formula  space group  case  method  remark  result
hexagonal Ti4AuSiN2  P-6m2, no. 187  neutral antisite Si on the Au sublattice, 32-atom cell, μi = μi(pure element)  DFT (PBEsol)  -  formation energy -0.16 eV
orthorhombic Al3N2P  Cmc21, no. 36  -  r2SCAN meta-GGA  -  shear modulus (Hill average) 89.98 GPa; Young's modulus (Hill average) 226.8 GPa; Poisson's ratio (Hill average) 0.261; Vickers hardness (empirical estimate) 13.59 GPa; longitudinal speed of sound in a polycrystal 9.647 km/s; transverse speed of sound in a polycrystal 5.489 km/s
orthorhombic HfTi2Mo9  Immm, no. 71  -  PET-MAD-S 1.6 (machine-learned potential)  -  bulk modulus 180 GPa
cubic MgHfNiCu  F-43m, no. 216  -  SevenNet-0 (machine-learned potential)  -  longitudinal speed of sound in a polycrystal 4.322 km/s; transverse speed of sound in a polycrystal 1.811 km/s; elastic Debye temperature 245.6 K
ZrFe3B2  P6/mmm  -  WC  -  net magnetic moment 0.40 μB per atom
monoclinic MgCd2S2Se  Cm, no. 8  neutral vacancy on the S sublattice (site 4 of 4), 36-atom cell, μi = μi(pure element)  DFT-LDA  doubtful: it includes the strain energy of another functional's geometry  formation energy 3.39 eV
rhombohedral ordered InP0.6As0.4  R-3m, no. 166  (11-20) face, 7.8 Å thick film  DFT (PBEsol)  doubtful  density of states within about 0.2 eV of the Fermi level 0.389 states/eV per atom
monoclinic Pd2Au6Al  C2/m, no. 12  (100) face, 21.1 Å thick film  r2SCAN+SOC  doubtful: it includes the strain energy of another functional's geometry  surface energy 1.07 J/m²
Mg3Zr4  P63/m  (0001) surface, 7.5 Å film  mBEEF  -  work function 3.97 eV
Ni3Al8  C2/m  neutral Ni vacancy (next to 11 Al and 1 Ni), 33-atom cell  DFT-LDA  -  density of states within about 0.4 eV of the Fermi level 0.470 states/eV per atom
tetragonal NiAgIn4  P4/mmm, no. 123  neutral antisite Ni on the In sublattice, 24-atom cell, μi = μi(pure element)  DFT-LDA  doubtful: it includes the strain energy of another functional's geometry  formation energy 1.50 eV
triclinic CuAg3Si2Se6  P1, no. 1  -  PET-OMat-S (machine-learned potential)  -  volume 24.4 Å³ per atom
trigonal SrMg2P2  P-3m1, no. 164  -  HSE06 hybrid DFT  -  lattice constant a 4.294 Å; lattice constant c 7.242 Å; density 2.845 g/cm³; mean distance to the nearest neighbour 2.703 Å; shortest distance between two atoms 2.595 Å
orthorhombic Hf2Cu3Ga  Fmmm, no. 69  neutral vacancy on the Hf sublattice (next to 10 Cu, 2 Ga and 2 Hf), periodic cell with 36 atoms  N12  -  density of states within about 0.4 eV of the Fermi level 0.672 states/eV per atom
InTaOBr4  P1  -  HSE06 hybrid DFT  -  calculated widest gap near the Fermi level 1.424 eV; calculated gap between filled and empty levels 1.424 eV
tetragonal LuCu2Si2  I4/mmm, no. 139  -  rev-vdW-DF2  doubtful: it includes the strain energy of another functional's geometry  formation energy -0.49 eV per atom
tetragonal Hf2Pt2InSb  I-42d, no. 122  (110) face, 6.7 Å thick film  r2SCAN meta-GGA  -  calculated band gap 0.00 eV
beta-mercury sulfide  -  As dopant on a Hg site, substituted fraction x = 1/27  PET-OMat-S (machine-learned potential)  -  substitution energy 0.79 eV
tetragonal Ti4VGe3  I4/mcm, no. 140  (101) face, 4.4 Å thick film  HSE06 hybrid DFT  -  work function 3.87 eV
WIr2Al  -  slab cut parallel to the (110) plane, ~10 Å thick  DFT (PBEsol)  -  work function 4.87 eV
CuNi2Au3Ag3In6  R3  -  DFT (PBEsol)  -  volume 18.8 Å³ per atom
orthorhombic CoPt5Ni6  Immm, no. 71  (001) face, 16.8 Å thick film  DFT (PBEsol)  -  density of states within about 0.2 eV of the Fermi level 1.400 states/eV per atom; spin polarisation near the Fermi level -55.02 %; largest spin moment on one atom 1.966 μB
rhombohedral Rb4PbBr6  R-3c, no. 167  In dopant on a Pb site, substituted fraction x = 1/4  DFT (PBEsol)  -  net spin moment of the cell 1 μB; largest spin moment on one atom 0.347 μB
rhombohedral La2FePdO6  R-3, no. 148  -  r2SCAN meta-GGA  not the ground state  formation energy -2.44 eV per atom